Calculated properties

Within r²SCAN molecular dynamics, one impact of a neutral 25 eV O atom on reconstructed, unterminated β-Si3N4(0001) slab (normal incidence, aimed 0.1 Å from the highest Si atom, along a line passing 0.10 Å from Si 0.6 Å below the top and 1.66 Å from N at the top, slab at 0 K) (remark: one trajectory, not a mean) is found to have a final kinetic energy E_k of the atoms left behind after a 242 fs simulation of 5.12 eV, a potential energy change at the end of the simulation (242 fs) of 8.53 eV and a time-integrated power lost through damping to the surrounding solid at the end of the 242 fs trajectory of 8.63 eV. Within r²SCAN molecular dynamics, one impact of a neutral 25 eV Xe atom on initially bare Si(100), with buckled dimers (p(2×2)), after adding 10.2 Cl per nm² (incident along the normal, on a line that passes 1.55 Å from Cl 0.7 Å below the top and 1.81 Å from Cl 1.9 Å below the top, slab at 0 K) (remark: one trajectory, not a mean) is found to have a final kinetic energy E_k of the atoms left behind after a 661 fs simulation of 4.04 eV, a potential energy change at the end of the simulation (661 fs) of 7.94 eV and a time-integrated power lost through damping to the surrounding solid at the end of the 661 fs trajectory of 9.04 eV. One impact of a neutral 50 eV Ar atom on pristine copper (111) surface (normal incidence, aimed 0.1 Å from the topmost Cu atom, impact parameters 0.10 Å to top-layer Cu and 1.36 Å to Cu lying 2.1 Å below the top, slab temperature 0 K) was studied in r²SCAN molecular dynamics (remark: one trajectory, not a mean), where its final kinetic energy E_k of the atoms left behind after a 531 fs simulation equals 5.89 eV, its potential energy change at the end of the simulation (531 fs) equals 10.97 eV and its time-integrated power lost through damping to the surrounding solid at the end of the 531 fs trajectory equals 28.03 eV. Within r²SCAN molecular dynamics, one impact of a neutral 50 eV Ar atom on α-SiO2(0001) (quartz) with 9.7 geminal Si–OH per nm² (incident along the normal, aimed at a point 0.1 Å from the highest Si atom, on a line that passes 1.36 Å from O at the top and 1.42 Å from O 0.2 Å below the top, slab at 0 K) (remark: the total energy wasn't well conserved; one trajectory, not a mean) is found to have a final kinetic energy E_k of the atoms left behind after a 401 fs simulation of 10.32 eV, a potential energy change at the end of the simulation (401 fs) of 16.01 eV and a time-integrated power lost through damping to the surrounding solid at the end of the 401 fs trajectory of 23.39 eV.